Crystal; Symmetry; System; Theory; Remark; Result
SnHfS2Te2; #8; -; HISS; -; DOS within ~0.4 eV of EF 0.178 states/eV per atom
AlB2-type Zn2Sc(11-20) surface; -; 4.3 Å slab; LDA; doubtful: it includes the strain energy of another functional's geometry; specific surface energy 1.62 J/m2
RuZn4O6; #167; -; PBEsol; -; V/N 11.6 Å³/atom
TaNb2P3; Cm; neutral P interstitial, 48-atom cell; HSE06; -; calculated electronic gap between occupied and empty levels 0.000 eV
W2Mo2Si6GeC9; Cm; far pair; rev-vdW-DF2; doubtful: it includes the strain energy of another functional's geometry; pairwise interaction energy ΔE_int (positive = repulsive) -0.084 eV
Sr5Ag2In; Fmmm; neutral In-on-Ag antisite (site 2 of 2), 32-atom cell, from the pure elements; vdW-DF3-opt2; doubtful: it includes the strain energy of another functional's geometry; defect formation enthalpy ΔHf -0.15 eV
Zn3Cd2S4Se; #44; -; LDA; doubtful: it includes the strain energy of another functional's geometry; formation enthalpy -0.70 eV per atom
WNb2TaO8; #44; -; r²SCAN+D3(BJ); -; "mass density 7.836 g/cm³; average distance from each atom to its closest neighbor 2.030 Å; a-axis length 2.912 Å; b 19.36 Å; length of lattice vector c 5.102 Å; avg. distance from O to its 3 NNs 2.062 Å"
SnCs2BrI3(100) surface; #71; 8.6 Å slab; rMS-RPBEl; doubtful: it includes the strain energy of another functional's geometry; specific surface energy 0.06 J/m2
GaPd2Sc(11-20) surface; #194; 10.6 Å slab; PBEsol; -; work function 4.30 eV
InScMgS4; #74; point defect Sb_S (next to 1 In, 2 Mg and 1 Sc), substitution level 1/16; PET-OMat-S (machine-learned potential); -; substitutional energy 3.18 eV
AuPdCa2; #225; -; r2SCAN; -; formation enthalpy -0.75 eV per atom